Simulation summary

compound; space group; system; theory; remark; result
amorphous In-Zn-O with In:Zn = 1:3; -; "O atom (bonded to 3 In and 1 Zn; 2.88 Å from the defect) at an O vacancy holding one H (charge -1; as H on metal; the missing O was bonded to 2 In and 2 Zn; nearest metals Zn at 1.9 Å, In at 1.9 Å, Zn at 2.1 Å, In at 2.4 Å and Zn at 2.7 Å)"; LAK on r2SCAN geometries; "such values missed their lab check; a learned potential made the glass; it may ionize in a larger cell; metals trap two of the electrons, and in HSE06 such forms are almost never as stable as charge +1; the sign means little, as η is near 1"; oxygen-17 quadrupolar coupling C_Q 2.88 MHz
Ti3SiC2; P63/mmc; Sb on Ti's site, the lowest of the inequivalent sites; RPBE on r2SCAN geometries; not checked against measurements; solution energy of Sb relative to bulk Sb and bulk Ti 5.45 eV
gas-phase ion-pair formation e⁻ + Ti(NMe2)(OH) → Ti(OH)⁻ + NMe2⁺ (rearranged) + e⁻; -; -; B2GP-PLYP-D3(BJ)//ωB97X-D3(BJ); not checked against measurements; minimum energy thermochemically required for the reaction at 0 K 8.69 eV
Si; Fd-3m; Re on Si's site at the 30° Shockley partial, Burgers vector 1/6⟨112⟩, line along ⟨110⟩, glide plane (111), core structure: glide set, with its core atoms paired along the line, one defect per 15.4 Å of line; r²SCAN; -; "Re nearest-neighbour distance at the dislocation core (q = -1) 2.31 Å; net atomic charge of Re at the dislocation core from Löwdin population analysis, charge state -1 0.02 e; separation between the most favourable binding site and the centre of the dislocation core in charge state -1 0.8 Å; excess Voronoi cell volume in the defect-free core at its preferred segregation site (charge state -1) 1.9 %"
HfZrO4; Pc, monoclinic; La at the Hf position neighboring H at an interstitial site, polar orthorhombic phase, alternating Hf and Zr (001) layers, charge state -2, C1 symmetry; RPBE at r2SCAN's lattice; -; hydrogen–zirconium bond distance in the defect center 2.013 Å
surface reaction MoOF4_ads → MoOF3_ads + F_ads on single-crystal Mo(321); -; -; optB88-vdW//rev-vdW-DF2; this method puts whole depositions too far uphill; ΔE_rxn (species adsorbed separately) -1.51 eV
silicon nitride cluster model Si(NHSiH3)(OH)2-NHSiH3 in the second intermediate state of its Si–N bond-breaking reaction with aqueous HF2⁻; -; "3 further explicit waters, etchant at 1 mol/L, associative path; at this point: adduct"; ωB97M-V/SMD//B3LYP-D4; -; "Si–N(leaving group) Wiberg bond index 0.74; intrinsic atomic orbital partial charge on the central silicon atom 1.84 e; q_IAO(leaving N) -1.18 e; bond order (Wiberg) of the new Si–F linkage 0.49"
protonolysis reaction WH(O)2Cl(g) + H2(g) → WH2(O)2(g) + HCl(g); -; -; transition-state theory with Eckart tunneling on r2SCAN-D4//ωB97X-D3(BJ); the same calculation in ωB97M-V missed its lab check on rates; "log10 of the high-pressure-limit rate constant (cm³ molecule⁻¹ s⁻¹) at 100 °C -30.4; log10 of the high-pressure-limit rate constant (cm³ molecule⁻¹ s⁻¹) at 200 °C -26.5; log10 of the high-pressure-limit rate constant (cm³ molecule⁻¹ s⁻¹) at 300 °C -23.9; log10 of the high-pressure-limit rate constant (cm³ molecule⁻¹ s⁻¹) at 400 °C -22.2"
ferroelectric orthorhombic HfO2; -; Ti at the Hf position neighboring Zr at the Hf position, charge +1, spin 1/2, about C1 symmetry, nucleus: Zr with 7 O at 2.01 to 2.51 Å, part of the defect, 4.68 Å from the atom with the most spin; DD-PBE0 on HSE06 geometries; "a lower, rearranged state exists; the electron may be partly the host's own"; spin density integrated over the atom's Voronoi cell 0.001 electrons
SiH2Cl2(a) → SiHCl2(a) + H(a) on Si-terminated t-WSi2(112) predosed to a coverage of 8.0 Cl atoms/nm²; -; 1.24 nm² of surface per periodic cell; rev-vdW-DF2; "this method missed its lab check on clean surfaces' barriers; the surface itself rearranges; the layer rearranges into a lower form than its reference; the layer has a lower arrangement that the search missed; counts from the reactant's rearranged layer; the top may be too high, as its layer is in a higher form than the reactant's; may include a further rebuilding of the surface"; energy barrier for the surface reaction from the adsorbed initial state 2.16 eV
H_i defect in amorphous In-Ge oxide, cation ratio In:Ge = 5:1; -; +1 charge state, OH with O bonded to In×3 (2.10/2.18/2.50 Å), d(H···O) = 1.54 Å to the next O; r²SCAN; "a learned potential made the glass; this method's wavenumbers just missed their lab check"; "ω(O-H), harmonic stretch 2663 cm-1; oxygen–hydrogen bond length 1.019 Å; H Bader charge 0.63 e"
gas-phase ligand exchange NiH(tmeda)Cl + AlH3 → NiH2(tmeda) + AlH2Cl; -; tmeda: tetramethylethylenediamine; collision-limit rate theory on r2SCAN-D4//ωB97X-D3(BJ); "not checked against measurements; no saddle was found, and the real rate may be far lower; a ground state's spin is unsure; needs a change of spin, so may be far slower; the pair may be trapped as a complex"; "log10 of the upper-bound rate coefficient in cm³/(molecule·s) at the high-pressure limit (HPL) for the triplet route at 100 °C -9.4; log10 of the upper-bound rate coefficient in cm³/(molecule·s) at the high-pressure limit (HPL) for the triplet route at 200 °C -9.3; log10 of the upper-bound rate coefficient in cm³/(molecule·s) at the high-pressure limit (HPL) for the triplet route at 300 °C -9.3; log10 of the upper-bound rate coefficient in cm³/(molecule·s) at the high-pressure limit (HPL) for the triplet route at 400 °C -9.2"
R-type MoSi2N4 bilayer with AbBcBbA BcCaCcB stacking; -; out-of-plane pressure of 4 GPa, stacking labeled bottom to top, anions in uppercase; optB86b-vdW; not checked against measurements; "interlayer distance between facing atomic planes 2.719 Å; ΔV (top vacuum − bottom vacuum) 256.9 mV; rigid-layer shear (C) mode frequency 25.9 cm-1; LB mode frequency (rigid-layer approximation) 50.6 cm-1; avg. ESP at upper-layer atoms minus avg. ESP at lower-layer atoms 250.5 mV"
A-type La2O3; -; Si at the La position neighboring a La monovacancy, charge -2, C1 but nearly Cs symmetry, local vibrational mode: the 3rd highest of 5; PBEsol at r2SCAN's lattice; its lab check passed, but had no case like this; harmonic vibrational wavenumber 790 cm-1
the reaction HCOOH* → CHOH* + O* on Rh(100); -; -; optB88-vdW//rev-vdW-DF2; the same calculation in rev-vdW-DF2 missed its lab check; "energy barrier for the surface reaction from the adsorbed initial state 0.87 eV; apparent activation barrier, referenced to the gas-phase reactant 0.04 eV"
1T-TiS2 monolayer, free-standing, with adjacent upper-face and lower-face S vacancies at minimum separation and one Hf atom; -; -; RPBE on r2SCAN+rVV10 geometries; "the same calculation in r2SCAN+rVV10 missed its lab check; the empty opening is metastable"; "transition-state energy relative to the isolated atom, for passage through the sheet -5.08 eV; energy of the penetration transition state referenced to the adatom on the pristine sheet 0.92 eV"
m-ZrO2; -; Fe at the Zr position, overall spin moment 5 μB when the defect charge is +1, 4 μB when it is 0; HISS; "the spin is unsure; a lower electronic state was found; the host also self-traps holes; such barriers missed their lab check, and real ones can be far lower"; "E_b,p (classical, CC diagram, q = 0 before capture) 0.00 eV; Marcus activation energy for hole capture by the defect in charge state 0 0.00 eV"
amorphous In-Ga-Zn oxide (In:Ga:Zn = 4:1:1); -; "O atom (bonded to 3 In and 1 Zn; 3.04 Å from the defect) at interstitial H (charge -1; as H on metal; nearest metals Zn at 1.8 Å, In at 1.8 Å, Zn at 3.2 Å, Ga at 3.4 Å and Ga at 3.7 Å)"; HSE06 on r2SCAN geometries; "such values missed their lab check; a learned potential made the glass; usually not the lowest form at this charge; includes a lasting rearrangement of the glass"; oxygen-17 quadrupolar coupling C_Q -3.71 MHz
Ta2N; P-31m, trigonal; Y diffusing by the vacancy mechanism, occupying the Ta lattice site, associated with a missing Ta atom; r²SCAN; -; "net Bader charge of the Y atom in the transition state 1.50 e; μ(Y) at the transition state 0 μB; relaxation volume at the saddle point 6.3 Å3; minimum Y-N distance at the transition state 2.24 Å"
amorphous Ga-Zn-O with Ga:Zn = 1:5; -; "Ga atom (bonded to 4 O; 3.95 Å from the defect) at interstitial H (charge +1; as a hydroxyl; nearest metals Zn at 2.6 Å, Zn at 2.6 Å, Zn at 2.7 Å, Zn at 3.1 Å and Ga at 3.4 Å)"; r²SCAN; "not checked against measurements; a learned potential made the glass; includes a lasting rearrangement of the glass; without the cell's charged background, about 0.2 eV higher per unit of positive charge; with the core hole its sign may differ"; "initial-state Ga 1s core-level binding energy shift relative to the Ga average in the defect-free film -0.22 eV; initial-state chemical shift of the Ga 1s XPS binding energy from the same atom's defect-free value -0.07 eV"
bare tetragonal W2N(001), of the β-Mo2N type; -; ordered monolayer of the phosphonic acid C12H27O3P (R-PO(OH)2 → RPO3H* + ½ H2, R = dodecyl), packing density 3.64 molecules/nm², 2 per supercell; optB88-vdW on rev-vdW-DF2 geometries; "not checked against measurements; the uncoated surface has a lower, rebuilt form"; average reaction energy per adsorbate (uncoated surface and gas as reference, negative = favourable) -4.87 eV
zinc-blende SiGe; -; Ta at the Si position, an ordered alloy, charge 0, spin 1/2, about D2d symmetry, nucleus: Si with 4 Ge at 2.39 to 2.41 Å, 3.97 Å from the atom with the most spin, mean of 8 alike; PBEsol on HSE06 geometries; the isotropic part lacks core polarization; "Si-29 contact hyperfine constant -42.0 MHz; anisotropic HF interaction constant b for ²⁹Si (defined by A∥ = a + 2b) -1.20 MHz"
breakup of surface-bound SiN(CH3)2 into surface-bound N(CH3)2 and Si fragments on (0001)-oriented, Si/Ti-terminated Ti5Si3; -; -; rev-vdW-DF2; "this method missed its lab check; the program warned about an electronic state"; energy barrier for the surface reaction from the adsorbed initial state 0.95 eV
polar orthorhombic (Pca21) ZrO2 with Mg on 6.25% of the cation sites and W on 6.25% of the cation sites; -; stress-free, one quasi-random Zr28Mg2W2O64 cell, uniform polarization reversal with the polar and spacer layers swapping roles; HSE06 on r2SCAN+rVV10 geometries; "not checked against measurements; the band's highest image may be no saddle; may be too low, as this method's own top may lie elsewhere; another path to the same state is lower"; energy barrier for polarization reversal 6.1 meV per formula unit